Simulation summary

- H/Ge(100)-(2×1) with H-Ge-Ge-H dimers, etch step (*Ge)2(*GeH)Ge(NH2) + H2O(g) → (*Ge)2Ge(NH2)(OH) + *GeH2 (H2O breaking the Ge-Ge dimer bond), 1.28 nm² cell: r²SCAN+rVV10 product Ge-O bond length (new bond) 1.81 Å, product Ge-H bond length (new bond) 1.52 Å